First-principles data

wurtzite BeO (P63mc), -1% uniaxial strain along [1-100]
functional: DFT (PBEsol)
energy relative to the unstrained cell: 0.847 meV/atom
uniaxial stress, positive in tension: -3.956 GPa

AlCa₃O (Pm3̄m, cubic), -0.5% uniaxial strain along [110]
functional: AM05
remark: doubtful: the k-mesh, or the interpolation on it, may be too coarse
energy relative to the unstrained cell: 0.198 meV/atom
uniaxial stress, positive in tension: -0.456 GPa

GeLu₂MgO₆ (R3, rhombohedral), +2.4% biaxial strain in the (0001) plane, other dimensions held
functional: r2SCAN meta-GGA
energy relative to the unstrained cell: 17.37 meV/atom
mean in-plane stress, positive in tension: 9.945 GPa

orthorhombic NiGe (Pnma), +1.5% uniaxial strain along [010]
functional: SevenNet-0 (machine-learned potential)
energy relative to the unstrained cell: 0.426 meV/atom
uniaxial stress, positive in tension: 0.698 GPa

Si₇Sn (Cm, monoclinic), +1.6% biaxial strain in the (001) plane, other dimensions held
functional: r2SCAN meta-GGA
energy relative to the unstrained cell: 7.135 meV/atom
mean in-plane stress, positive in tension: 3.176 GPa

AuBa₂CuO₄ (P4/mmm, tetragonal), -3% biaxial strain in the (100) plane
functional: SevenNet-0 (machine-learned potential)
energy relative to the unstrained cell: 13.60 meV/atom
mean in-plane stress, positive in tension: -4.114 GPa

As₂KTa (I4̄2d, tetragonal), +1.6% biaxial strain in the (001) plane, other dimensions held
functional: DFT (PBEsol)
energy relative to the unstrained cell: 2.950 meV/atom
mean in-plane stress, positive in tension: 0.846 GPa

zinc-blende GeSi (F4̄3m, cubic), +1.2% biaxial strain in the (111) plane
functional: PET-OMAD-S (machine-learned potential)
energy relative to the unstrained cell: 3.373 meV/atom
mean in-plane stress, positive in tension: 2.038 GPa

S₂Se₄SnZr₂ (P3m1, trigonal), +2.4% uniaxial strain along [11-20]
functional: MACE-MPA-0+D3(BJ) (machine-learned potential)
energy relative to the unstrained cell: 4.241 meV/atom
uniaxial stress, positive in tension: 2.304 GPa

As₄Be₂SiSn (I4̄, tetragonal), +1.6% biaxial strain in the (110) plane, other dimensions held
functional: DFT (PBEsol)
energy relative to the unstrained cell: 5.749 meV/atom
mean in-plane stress, positive in tension: 2.746 GPa

RbAlPH (P63mc), +3% biaxial strain in the (0001) plane, other dimensions held
functional: DFT-LDA
energy relative to the unstrained cell: 13.33 meV/atom
mean in-plane stress, positive in tension: 3.478 GPa

CdTe₂Zn (Pmm2, orthorhombic), +1% biaxial strain in the (001) plane
functional: DFT-LDA
energy relative to the unstrained cell: 1.000 meV/atom
mean in-plane stress, positive in tension: 0.535 GPa

Bi3AsSe6 (R3m), +1% biaxial strain in the (0001) plane
functional: r²SCAN+D3(BJ)
energy relative to the unstrained cell: 1.580 meV/atom
mean in-plane stress, positive in tension: 0.915 GPa

Al₂Ni₃PdTi₂ (P4̄m2, tetragonal), +1.5% shear strain between [001] and [100]
functional: PET-OMat-S (machine-learned potential)
energy relative to the unstrained cell: 0.744 meV/atom
shear stress: 1.186 GPa

CaMg2Sb2 (P-3m1), +1% uniaxial strain along [11-20]
functional: BLYP
energy relative to the unstrained cell: 0.612 meV/atom
uniaxial stress, positive in tension: 0.654 GPa

Sr3Bi2Se6 (R-3m), -1.5% uniaxial strain along [1-100], other dimensions held
functional: r²SCAN+D3(BJ)-ATM
energy relative to the unstrained cell: 1.774 meV/atom
uniaxial stress, positive in tension: -1.286 GPa

AlB2N3 (I-4m2), -0.5% biaxial strain in the (001) plane
functional: DFT-LDA
energy relative to the unstrained cell: 0.732 meV/atom
mean in-plane stress, positive in tension: -3.331 GPa

I₄In₂Sr (C2/m, monoclinic), -1.6% biaxial strain in the (010) plane
functional: r²SCAN+rVV10
energy relative to the unstrained cell: 1.409 meV/atom
mean in-plane stress, positive in tension: -0.347 GPa

AsLa₂NbO₈ (I4̄m2, tetragonal), +2% biaxial strain in the (100) plane, other dimensions held
functional: BEEF-vdW
energy relative to the unstrained cell: 9.741 meV/atom
mean in-plane stress, positive in tension: 4.864 GPa

w-AsB, -1.5% uniaxial strain along [0001]
functional: DFT (PBEsol)
energy relative to the unstrained cell: 3.727 meV/atom
uniaxial stress, positive in tension: -5.811 GPa

AsB₄PSb₂ (R3m, rhombohedral), -1% uniaxial strain along [11-20]
functional: PET-OMAD-S+D3(BJ) (machine-learned potential)
energy relative to the unstrained cell: 0.983 meV/atom
uniaxial stress, positive in tension: -2.204 GPa

AgTeTl (Pnma, orthorhombic), +1.6% biaxial strain in the (001) plane, other dimensions held
functional: PET-OMat-S (machine-learned potential)
energy relative to the unstrained cell: 2.916 meV/atom
mean in-plane stress, positive in tension: 0.967 GPa

Sn3Si7 (I-4m2), -0.5% biaxial strain in the (001) plane
functional: HSE06 hybrid DFT
energy relative to the unstrained cell: 0.541 meV/atom
mean in-plane stress, positive in tension: -0.704 GPa

AlO₃Y (Pnma, orthorhombic), +2.4% uniaxial strain along [100]
functional: DFT (PBEsol)
energy relative to the unstrained cell: 4.146 meV/atom
uniaxial stress, positive in tension: 5.492 GPa

Ba2CaO3 (C2/c), +2.4% shear strain between [001] and [010]
functional: DFT (PBEsol)
energy relative to the unstrained cell: 0.839 meV/atom
shear stress: 0.562 GPa

F₄SbTl (C2, monoclinic), +1% biaxial strain in the (001) plane
functional: r2SCAN meta-GGA
energy relative to the unstrained cell: 0.278 meV/atom
mean in-plane stress, positive in tension: 0.237 GPa

GeMgP₂ (I4̄2d, tetragonal), +1% biaxial strain in the (100) plane
functional: DFT-LDA
energy relative to the unstrained cell: 1.249 meV/atom
mean in-plane stress, positive in tension: 0.947 GPa

Al₄NP₂Sb (P4̄m2, tetragonal), -0.8% biaxial strain in the (110) plane
functional: r2SCAN meta-GGA
energy relative to the unstrained cell: 1.217 meV/atom
mean in-plane stress, positive in tension: -1.284 GPa

monoclinic Bi₂O₃, +0.8% biaxial strain in the (001) plane
functional: DFT (PBEsol)
energy relative to the unstrained cell: 0.795 meV/atom
mean in-plane stress, positive in tension: 0.947 GPa

PtS₆Zr₂ (P3̄m1, trigonal), +2% uniaxial strain along [1-100]
functional: rVV10
energy relative to the unstrained cell: 3.521 meV/atom
uniaxial stress, positive in tension: 2.597 GPa

CdGa₄P₄Se (R3m, rhombohedral), +3.6% shear strain between [1-100] and [11-20]
functional: DFT (PBEsol)
energy relative to the unstrained cell: 4.022 meV/atom
shear stress: 1.670 GPa

Rb2TlInO4 (P2/m), +2% biaxial strain in the (010) plane
functional: r2SCAN meta-GGA
energy relative to the unstrained cell: 6.134 meV/atom
mean in-plane stress, positive in tension: 2.963 GPa